DFT results

Formula; Case; Method; Remark; log₁₀ of the rate of crossing the barrier from the gas, per free site, in s⁻¹, at p = 1 Torr and T = 400 °C; log₁₀ of the rate of crossing the barrier from the gas, per free site, in s⁻¹, at p = 1 Torr and T = 500 °C; log10 k (s⁻¹) for barrier crossing from the adsorbed state, 300 °C; log10 k (s⁻¹) for barrier crossing from the adsorbed state, 400 °C; log10 k (s⁻¹) for barrier crossing from the adsorbed state, 500 °C
otherwise Cl-covered Ge(001)-2×1; reaction SnCl4(g) → SnCl3* + Cl* (dissociative adsorption) at the two atoms of one dimer (bare Ge and bare Ge), 2.56 nm² cell; transition-state theory on HSE06-D3(BJ)//r²SCAN+rVV10 with a ωB97M-V cluster correction; r2SCAN+rVV10 missed its lab check on barriers; 4.1; 3.7; 9.4; 9.8; 10.1